r2SCAN meta-GGA gives the actinium tin oxide Ac₂Sn₂O₇ (space group Fd3̄m) an average partial charge on actinium by Bader partitioning of 2.28 e, an average partial charge on tin by Bader partitioning of 2.55 e and an average partial charge on oxygen by Bader partitioning of -1.38 e. r2SCAN meta-GGA gives the barium ruthenium germanide BaRu₂Ge₂ (space group I4/mmm) a volume per atom of 21 A^3/atom. r2SCAN meta-GGA gives Ca3HfPt4 (space group P4/mmm) a ⟨V_Bader⟩(Ca) of 12.7 Å³, a ⟨V_Bader⟩(Hf) of 12.6 Å³ and a ⟨V_Bader⟩(Pt) of 28.0 Å³. r²SCAN+rVV10 predicts that 1T-MoS₂ (space group P3̄m1) has a ⟨V_Bader⟩(Mo) of 12.2 Å³ and a ⟨V_Bader⟩(S) of 20.7 Å³. r2SCAN meta-GGA predicts that the titanium iridium nitride Ti₆Ir₂N (space group C2/m) has an avg. Im ε_inter for λ from 800 to 2500 nm of 36. r2SCAN meta-GGA gives Ta₄Rh₃ intermetallic (space group P6/mmm) an absorption cross section per particle volume (C_abs/V) for a small sphere immersed in water, 400 to 700 nm of 9.4 μm²/μm³ and an absorption cross section per particle volume (C_abs/V) for a small sphere immersed in water, 700 to 1350 nm of 3.3 μm²/μm³. r2SCAN meta-GGA predicts that the magnesium gold arsenide MgAu₅As (space group P4/mmm) has a density of electronic states at εF of 0.32 per eV per atom. r²SCAN+rVV10 gives Ba(SCN)Cl·H₂O (space group Pnma) a Vzz at the Ba nucleus of 5.76 ×10²¹ V/m², an EFG asymmetry parameter η at the Ba site of 0.81, a Ba quadrupolar coupling magnitude of 32.9 MHz, a highest zero-field quadrupole resonance frequency of the Ba nuclei of 18.1 MHz, a Vzz at the C nucleus of -3.48 ×10²¹ V/m² and an EFG asymmetry parameter η at the C site of 0.15. r2SCAN meta-GGA predicts that the lutetium aluminum oxide LuAlO₃ (space group P6₃/mmc) has a 11 component of the elastic stiffness tensor in Voigt notation of 294 GPa, a 12 component of the elastic stiffness tensor in Voigt notation of 131 GPa, a 13 component of the elastic stiffness tensor in Voigt notation of 161 GPa, a 33 component of the elastic stiffness tensor in Voigt notation of 309 GPa and a 44 component of the elastic stiffness tensor in Voigt notation of 145 GPa. r2SCAN meta-GGA predicts that La₃RuPd intermetallic (space group P1̄) has a volume per atom of 29 A^3/atom. r2SCAN meta-GGA predicts that Ti₂AuZn₆ intermetallic (space group Cmmm) has an E_f of -0.2 eV/atom. r2SCAN meta-GGA predicts that TiMoAl₆ intermetallic (space group P4/mmm) has an ε″ (interband, 0.5 eV) of 9.7, an ε″ (interband, 0.75 eV) of 28, an ε″ (interband, 1 eV) of 18, an ε″ (interband, 1.25 eV) of 19, an ε″ (interband, 1.5 eV) of 29 and an ε″ (interband, 2 eV) of 20. r²SCAN+rVV10 predicts that the cesium hafnium chloride CsHf₂Cl₉ (space group P2/c) has an E_f of -2.3 eV/atom. r2SCAN meta-GGA predicts that the barium copper fluoride BaCu₂F₈ (space group I4̄) has a Vzz at the Cu nucleus of -22.1 ×10²¹ V/m², an EFG asymmetry parameter η at the Cu site of 0.03, a Cu quadrupolar coupling magnitude of 118 MHz and a highest zero-field quadrupole resonance frequency of the Cu nuclei of 58.8 MHz. r²SCAN+rVV10 predicts that the rubidium copper silver phosphide Rb₄CuAgP₂ (space group C2/m) has a me* (DOS) of 0.48 mₑ, a conduction-band effective DOS at 300 K of 8.5e+18 per cm³, a spacing of the two lowest CBs of 0.30 eV, an effective hole mass of 3.2 mₑ, a density of states effective mass of holes of 2.7 mₑ and a 300 K effective density of valence-band states NV of 1.1e+20 per cm³. r2SCAN meta-GGA predicts that the bismuth chromium oxide Bi₆CrO₁₂ (space group R3̄) (remark: elastically unstable) has a calculated density of 8.92 g/cm3.